Within r²SCAN, a neutral V$_{\mathrm{Ge}}$ center in Mg$_{2}$Rh$_{3}$Ge$_{2}$ (space group R$\bar{3}$m) (28-atom cell) is found to have a D(E) averaged from about 0.4 eV below to about 0.4 eV above E$_{F}$ of 0.427 states/eV per atom. Ti$_{12}$Zn$_{3}$Sn (space group Im$\bar{3}$m) was studied in GGA-PBEsol, where its V/N equals 15.9 A^3/atom. Within r²SCAN, a Hg$_{\mathrm{In}}$ center (site 2 of 3) in Pt$_{3}$In$_{2}$ (space group P6$_{3}$/mmc) (1 in 16) (remark: doubtful) is found to have an energy of substitution of 1.40 eV. Within HSE06+D3(BJ), an O$_{\mathrm{S}}$ center (site 1 of 4) in Hf$_{4}$S$_{4}$Se$_{3}$Te (space group P3m1) (1 in 12) is found to have an energy of substitution of -1.81 eV. ScAuZnAl(110) surface (space group F$\bar{4}$3m) (4.5 Å film) was studied in r²SCAN, where its average nearest-neighbor distance ⟨d$_{NN}$⟩ equals 2.699 Å, its slab thickness d between the centres of the outermost atoms equals 3.075 Å and its shortest nearest-neighbor distance equals 2.691 Å. Ca$_{4}$MgTeS$_{4}$ (space group Immm) was studied in mBEEF, where its V/N equals 24.2 A^3/atom. CaAuAs(11$\bar{2}$0) surface (space group P6$_{3}$mc) (11.0 Å film) was studied in r²SCAN (remark: doubtful), where its surface energy γ equals 0.71 J/m^2. Rh substituting for Nb in beta-Nb2C (space group P-31m) (1 in 18) was studied in HSE, where its D(E) averaged from about 0.4 eV below to about 0.4 eV above E$_{F}$ equals 0.317 states/eV per atom. A neutral V$_{\mathrm{Sn}}$ center (site 2 of 3) in Ni$_{2}$InSn (space group Pmm2) (24-atom cell) was studied in GGA-PBEsol, where its D(E) averaged from about 0.4 eV below to about 0.4 eV above E$_{F}$ equals 0.549 states/eV per atom. elpasolite K$_{2}$LiAlH$_{6}$ was studied in r²SCAN, where its V/N equals 11.7 A^3/atom. A Br$_{\mathrm{S}}$ center in KLiS (space group P6$_{3}$/mmc) (1 in 8) was studied in PET-OMat-S+D3(BJ) (machine-learned potential), where its energy of substitution equals 0.57 eV. FeCo$_{5}$Ge$_{3}$ (space group P6$_{3}$/mcm) was studied in PBEsol+DMFT, where its largest local d moment surviving at long times in the paramagnet equals 2.383 μB and its maximum equal-time d-shell moment equals 2.618 μB. TaNbCrRu(110) surface (space group P4mm) (4.4 Å film) was studied in GGA-PBEsol, where its D(E) averaged from about 0.2 eV below to about 0.2 eV above E$_{F}$ equals 1.152 states/eV per atom, its spin polarization near E$_{F}$ equals -10.34 % and its largest atomic spin magnetic moment equals 0.947 μB. ScMnGe (space group P4/nmm) was studied in vdW-DF2, where its D(E) averaged from about 0.2 eV below to about 0.2 eV above E$_{F}$ equals 0.678 states/eV per atom, its spin polarization near E$_{F}$ equals -14.92 % and its largest atomic spin magnetic moment equals 2.099 μB. Within DFT-LDA, Ca$_{2}$RhZn$_{3}$(10$\bar{1}$0) surface (space group P6$_{3}$/mmc) (4.6 Å film) is found to have a calculated band-gap energy of 0.00 eV. A neutral N interstitial in Li4Ca3Si2N6 (space group C2/m) (30-atom cell) was studied in HSE, where its calculated widest band gap in the vicinity of the Fermi level equals 2.326 eV, its calculated energy separation between the highest filled and lowest empty states equals 2.326 eV, its total spin magnetic moment of the cell equals 1 μB and its largest atomic spin magnetic moment equals 0.251 μB. A P$_{\mathrm{C}}$ center (site 1 of 5) in WSi$_{4}$C$_{5}$ (space group R3m) (6.67% P) was studied in r²SCAN+rVV10, where its D(E) averaged from about 0.4 eV below to about 0.4 eV above E$_{F}$ equals 0.211 states/eV per atom. Within HSE, a Ni$_{\mathrm{Mn}}$ center in Li$_{2}$MnBr$_{5}$ (space group Cm) (1 in 4) is found to have a calculated widest band gap in the vicinity of the Fermi level of 1.271 eV, a calculated energy separation between the highest filled and lowest empty states of 1.271 eV, a total spin magnetic moment of the cell of 3 μB and a largest atomic spin magnetic moment of 4.013 μB. Within r²SCAN+D3(BJ)-ATM, B20 PdGa(001) surface (9.8 Å film) is found to have a D(E) averaged from about 0.2 eV below to about 0.2 eV above E$_{F}$ of 0.288 states/eV per atom. Within HSE, KYO$_{2}$(11$\bar{2}$0) surface (space group P6$_{3}$/mmc) (6.9 Å film) is found to have a calculated minimum direct band gap of 3.151 eV. A Ti$_{\mathrm{Cu}}$ center in B2 PdCu (1 in 16) was studied in r²SCAN, where its D(E) averaged from about 0.4 eV below to about 0.4 eV above E$_{F}$ equals 0.449 states/eV per atom. A Be$_{\mathrm{Co}}$ center in B2 CoGa (1 in 16) was studied in PET-OMat-S (machine-learned potential), where its energy of substitution equals 1.21 eV. A Se$_{\mathrm{Ti}}$ center in ilmenite-type zinc metatitanate (1 in 8) was studied in r²SCAN, where its a-axis length equals 5.092 Å, its c-axis lattice parameter equals 14.04 Å, its mean distance between the dopant and its 6 nearest neighbours equals 2.108 Å and its relative change in volume per atom equals 1.473 %. Zr$_{6}$Co$_{4}$AgAu (space group I4/mmm) was studied in DFT-LDA (remark: doubtful: the cells may be in different spin or electronic states, so their differences needn't come from the stated change), where its D(E) averaged from about 0.4 eV below to about 0.4 eV above E$_{F}$ equals 1.071 states/eV per atom.